DFT results

low-density amorphous InGaZnO₄ (mass density 5.53 g/cm³) containing an O_i defect, at a site where it rests at charge 0 as a peroxide ion, with O bonded to Zn at 1.96 Å, In at 2.13 Å, and O bonded to In at 2.18 Å, In at 2.24 Å, In at 2.33 Å, Fermi level at the conduction band minimum, against ½O2
functional: HSE06 (relaxed in HSE06)
remark: a learned potential made the glass; not checked against measurements, and a related check on crystals missed; one site in one model; includes a lasting rearrangement of the glass
ΔEf (charge -1): 0.35 eV
ΔEf (charge -2): -0.95 eV

amorphous SiO₂ surface with an OH density of 4.1 nm⁻², reaction Ru(chd)(CO)3 → Ru(chd)(CO)2* + CO (Ru(chd)(CO)3 = tricarbonyl(1,3-cyclohexadiene)ruthenium) at a full inhibitor layer of bis(dimethylamino)dimethylsilane (bound by SiMe2(NMe2)2 + H* → SiC4H12N* + C2H7N; 2.1 per nm²), less one molecule per cell,, 1.45 nm² cell, gas at 10 Pa
functional: transition-state theory on rev-vdW-DF2//r2SCAN+rVV10
remark: not checked against measurements; one patch of a glass that a learned potential made; the reference layer relaxed to a lower form; the slab has a lower form; with estimated vibrations
Arrhenius activation energy Ea with the adsorbed state as initial state, T = 250 °C: 1.63 eV
log10 of the rate constant from the adsorbed state in s⁻¹ at 250 °C: -1.3
log10 of the back-reaction rate constant in s⁻¹ at 250 °C: 11.2
Arrhenius activation energy for desorption of the gaseous product at 250 °C: 0.20 eV
log10[k_des(product) (s⁻¹)] at 250 °C: 11.6
lg of the reactive collision probability at the surface at 250 °C: -14.5

bare Si(001)-2×1, band of the scissor of AsH2 bonded to Si (one mode per cell) at the reacting site after the step AsH3(g) → AsH2* + H* (at the two atoms of one dimer (bare Si and bare Ge)), 2.4 nm² cell
functional: PBEsol
remark: the product may have lower forms
harmonic wavenumber: 925 1/cm

bare Ru(0001), reaction Hf(NMe2)4 → Hf(NMe2)3* + NMe2* (dissociative adsorption), 1.01 nm² cell
functional: rev-vdW-DF2//r2SCAN+rVV10
remark: not checked against measurements
ΔE_ads before reaction (negative if bound): -3.24 eV
reaction energy ΔE, separated reactants → product: -2.70 eV
reaction energy relative to the separated reactants, product at the best site found: -3.35 eV